kagome-staircase nickel orthovanadate, (010) surface, a half layer of NiO2 termination above NiVO2, from the bulk band edges; r²SCAN+U; electron affinity (EA) 3.82 eV